DFT results

We ran DFT-r2SCAN on TaW$_{3}$Mo$_{4}$ (Immm, #71) and found that its unscreened free-carrier plasma energy ħω_p is 6.95 eV, its smallest principal value of unscreened ħω_p is 6.57 eV, its energy of the lowest plasmon mode is 10.82 eV, its solar absorptance α$_{s}$ (opaque) is 36 %, its luminous transmittance of a 10 nm thick film is 16 % and its energy width ΔE of the hyperbolic window is 0.00 eV. We ran r2SCAN+U on Ga$_{2}$V$_{3}$O$_{8}$ (C2/c, #15) and found that its m$_{e}$*[100] is 4.5 m_e, its electron effective mass along c is 6.0 m_e and its electron mass parallel to the b-axis is 11 m_e. When V$_{15}$Ru (Pm-3m, #221) is calculated with DFT-r2SCAN, the L* is 79, the CIE 1976 a* coordinate is -1, the b* value is 2 and the chroma C* is 2. When Ti$_{12}$ZnAl$_{3}$ (P4/mmm, #123) is calculated with DFT-r2SCAN, the average volume per atom is 16.5 Å³/atom.